rev-vdW-DF2 run on SnGeSeS, two-dimensional crystal finished: energy of mixing from SnGeSe2 and SnGeS2 as such sheets = 21.12 meV/atom